Simulation summary

We ran DFT-PBEsol on Co3SeSi2S (#160) and found that its formation energy from the elements is -0.30 eV per atom.
When a two-dimensional crystal of tin diselenide (SnSe2) (uniaxially strained in-plane by -1.2%, normal to a shortest lattice vector) is calculated with WC, the VBM depth below vacuum is 5.91 eV.
We ran DFT-PBEsol on Cd3ZnTe2Se2 (#35) ((010) biaxial strain, ε = +1%) and found that its hole conductivity effective mass (directional harmonic mean) is 0.105 mₑ.
We ran DFT-r2SCAN on Mg3ZnCd2S3Se3 (#8) (uniaxial [010] strain of -1.5%) and found that its hole conductivity effective mass (directional harmonic mean) is 0.462 mₑ, its total energy per atom referenced to zero strain is 1.058 meV per atom and its axial stress under uniaxial loading (tensile positive) is -0.869 GPa.
We ran DFT-PBEsol on Co3Ni4Sn4 (#156) and found that its formation energy from the elements is -0.10 eV per atom.
We ran vdW-DF-C09 on AgCuIn4 (#97) ([001] axis strained by +3%, remaining dimensions unchanged) and found that its electronic density of states near the Fermi level (within about 0.2 eV) is 0.405 states/eV per atom and its axial stress under uniaxial loading (tensile positive) is 2.084 GPa.
We ran DFT-PBEsol on platinum ditelluride (PtTe2) (#164) and found that its calculated density is 10.30 g/cm³, its average nearest-neighbor distance ⟨d_NN⟩ is 2.695 Å, its cell length a is 4.047 Å, its unit cell dimension c is 5.119 Å and its ⟨d_NN⟩ (Pt site, 6-fold coordination) is 2.695 Å. In the lab, it shows a density of 10.16 g/cm³ (moncheite) and a = 4.01, c = 5.2 Å (CdI2 type (C6)).
When Nb2WMoSe8 (Imm2) (+3% biaxial strain in the (010) plane) is calculated with PBE+D3(BJ), the cell length a is 3.449 Å, the b-axis length is 24.97 Å, the unit cell dimension c is 5.976 Å, the calculated density is 7.081 g/cm³, the average nearest-neighbor distance ⟨d_NN⟩ is 2.582 Å and the minimum distance from W to its nearest neighbors is 2.560 Å.
When CoAuAs4 (#12) is calculated with MACE-MPA-0 (machine-learned potential) (remark: doubtful: it includes the strain energy of another functional's geometry), the formation energy from the elements is 0.14 eV per atom.
We ran DFT-PBE on TiCoCu2 (#47) (remark: doubtful: the average over energy may be far from the value at the Fermi level itself, and can even change the other way) and found that its electronic density of states near the Fermi level (within about 0.2 eV) is 0.616 states/eV per atom.
When CdGa2GeN4 (#82) is calculated with SevenNet-l3i5 (machine-learned potential), the formation energy from the elements is -0.19 eV per atom.
We ran DFT-PBE on ScIn2AlN4 (#111) (at the lattice parameters of ScGa2AlN4) (remark: doubtful) and found that its hole conductivity effective mass (directional harmonic mean) is 1.241 mₑ.